First-principles data

Formula & Functional & d(C–C) at the saddle point for the bond being cleaved [Å] & Magnitude of the TS imaginary frequency with the slab atoms held fixed [cm^-1] & net Bader charge on the adsorbate in the activated complex [e] & ZPE correction to Ea,fwd [eV] \\
\hline
the reaction CHCO* → CH* + CO* on Al/Ru-terminated RuAl(110) & rev-vdW-DF2 & 1.70 & 505 & -0.94 & -0.05 \\
decomposition of adsorbed CHCCO to adsorbed CHC and adsorbed CO on the Rh(100) surface & rev-vdW-DF2 & 1.77 & 527 & -0.47 & -0.06 \\